First-principles data

According to DFT (PBEsol), rhombohedral ScRhH6 (No. 166) has a volume per atom of 7 Å³/atom.